At the HSE level, a vanadium-on-silicon substitution in quartz (silicon(IV) oxide) in P3$_{2}$21 (net magnetization 0 μB (q = +1), 1 μB (q = 0)) shows an ε(0/+1) − E$_{v}$ of 2.89 eV and an E$_{c}$ − ε(0/+1) of 4.94 eV.

At the r2SCAN+rVV10 with HSE06 band edges level, an iron interstitial (Fe$_\text{i}$) in zinc blende indium monoarsenide (remark: a lower state may be missing; spin-orbit coupling matters here, and is left out; less sure for a partly filled d or f shell; this method missed its lab check) shows an ε(+1/+2) − E$_{v}$ of 0.41 eV and an E$_{c}$ − ε(+1/+2) of 0.02 eV.

According to dielectric-dependent range-separated hybrid r2SCAN, (CO)_S in free-standing monolayer 2H-MoS$_{2}$ (remark: such values missed their lab check) has an ε(−2/−1) − E$_{v}$ of 2.93 eV, an E$_{c}$ − ε(−2/−1) of -0.18 eV and an ε(-1/-2) − E$_{vac}$ of -3.73 eV.

According to DD-RSH-CAM + a hydrogenic model with r2SCAN's band mass, a hafnium-on-gallium substitution (HfGa) in corundum-type gallium sesquioxide (remark: spin-orbit coupling matters here, and is left out; less sure for a partly filled d or f shell; the host's gap may be too wide; this method missed its lab check) has an ε(0/+1) − E$_{v}$ of 5.89 eV and an E$_{c}$ − ε(0/+1) of 0.02 eV.

At the G0W0 from r2SCAN + r2SCAN relaxation energies level, a hydrogen-on-nitrogen substitution (HN) in beta-trisilicon tetranitride (Wyckoff 2c, CN = 3 (Si), d$_{avg}$ = 1.73 Å) (remark: the host's gap may be too narrow; not converged with the cell's size; not checked against measurements) shows an ε(0/+2) − E$_{v}$ of 2.31 eV and an ε(−2/0) − E$_{v}$ of 4.79 eV.

According to r²SCAN, Ta on Hf's site in monoclinic HfO2 in P21/c (in its lowest form at each charge) (remark: not checked against measurements) has an ε(0/+1) − E$_{v}$ of 3.86 eV, a pressure coefficient of the (+1/0) charge transition level with respect to the valence band edge of 18 meV/GPa and a pressure coefficient of E$_{C}$ − ε(+1/0) of -13 meV/GPa.

At the dielectric-dependent range-separated hybrid r2SCAN level, W_Se in free-standing monolayer 2H-WSe$_{2}$ under 4% biaxial tensile strain (remark: such values missed their lab check) shows an ε(+1/+2) − E$_{v}$ of -0.22 eV, an E$_{c}$ − ε(+1/+2) of 2.18 eV, an ε(+2/+1) − E$_{vac}$ of -6.07 eV, an ε(0/+1) − E$_{v}$ of 0.63 eV, an E$_{c}$ − ε(0/+1) of 1.32 eV and an ε(+1/0) − E$_{vac}$ of -5.21 eV.

At the r2SCAN+rVV10 level, F on Se's site in free-standing monolayer 1T-ZrSe2 (remark: a shallow level, mostly set by the cell's size; depends on the cell's size; such values missed their lab check) shows an ε(0/+1) − E$_{v}$ of 0.70 eV, an E$_{c}$ − ε(0/+1) of 0.14 eV and an ε(+1/0) − E$_{vac}$ of -5.29 eV.

According to r2SCAN+rVV10+SOC, an Hf atom at an interstitial site inside a suspended 1T-HfS$_{2}$ monolayer (remark: a carrier spreads over the cell; the same atoms are lower as another defect; such values missed their lab check) has an ε(0/+1) − E$_{v}$ of 1.36 eV, an E$_{c}$ − ε(0/+1) of 0.20 eV and an ε(+1/0) − E$_{vac}$ of -5.28 eV.

At the HSE level, a sulfur-on-oxygen substitution (SO) in monoclinic indium gallium zinc oxide (InGaZnO$_{4}$) in P2/m (cations ordered, O site, first shell of 2 Ga + 2 Zn with mean distance 2.03 Å, m$_{tot}$ = 1 μB at q = +1 and 0 μB at q = 0, metastable (not lowest-energy) state at q = 0) (remark: one charge is never the lowest (negative U)) shows an ε(0/+1) − E$_{v}$ of 0.85 eV and an E$_{c}$ − ε(0/+1) of 2.17 eV.

According to rev-vdW-DF2, Te adatom on a freestanding GaTe monolayer (remark: such values missed their lab check) has an ε(−2/−1) − E$_{v}$ of 2.06 eV, an E$_{c}$ − ε(−2/−1) of -0.61 eV and an ε(-1/-2) − E$_{vac}$ of -3.44 eV.

According to G0W0 from r2SCAN + r2SCAN+rVV10 relaxation energies, Ti on Ge's site in cristobalite-like GeSe2 in I-42d (remark: less sure for a partly filled d or f shell; a charge may not be stable; not converged with the cell's size; not checked against measurements) has an ε(−1/0) − E$_{v}$ of 1.92 eV.

At the G0W0 from r2SCAN + r2SCAN+rVV10 relaxation energies level, a ruthenium-on-cadmium substitution (RuCd) in hexagonal cadmium monosulfide (remark: less sure for a partly filled d or f shell; not converged with the cell's size; not checked against measurements) shows an ε(+1/+2) − E$_{v}$ of 1.00 eV.

According to HSE, Al_S defect in a free-standing 1T-SnS$_{2}$ monolayer (remark: the same atoms are lower as another defect; such values missed their lab check) has an ε(−1/0) − E$_{v}$ of 2.31 eV, an E$_{c}$ − ε(−1/0) of 0.21 eV, an ε(0/-1) − E$_{vac}$ of -5.13 eV, an ε(−2/−1) − E$_{v}$ of 3.00 eV, an E$_{c}$ − ε(−2/−1) of -0.47 eV and an ε(-1/-2) − E$_{vac}$ of -4.44 eV.

At the r2SCAN+rVV10 level, the S-adatom defect on free-standing monolayer SnS in the puckered phase (remark: one charge is never the lowest in HSE06 (negative U); an unsure charge correction; such values missed their lab check) shows an ε(+1/+2) − E$_{v}$ of -0.23 eV, an E$_{c}$ − ε(+1/+2) of 2.10 eV and an ε(+2/+1) − E$_{vac}$ of -5.19 eV.

According to HSE, a tantalum interstitial (Ta$_\text{i}$) in quartz-type germanium(IV) oxide (remark: a lower state may be missing; spin-orbit coupling matters here, and is left out; less sure for a partly filled d or f shell; the host's gap may be too narrow; the guest may have taken a host atom's site; this method missed its lab check) has an ε(+1/+3) − E$_{v}$ of 3.26 eV and an E$_{c}$ − ε(+1/+3) of 2.59 eV.